r2SCAN meta-GGA run on hexagonal ZnGa6ON6 (P63) finished: average volume per atom = 11.5 A^3/atom
r2SCAN+rVV10 run on orthorhombic Mg2GaPN4 (Pmn21) finished: average volume per atom = 10.9 A^3/atom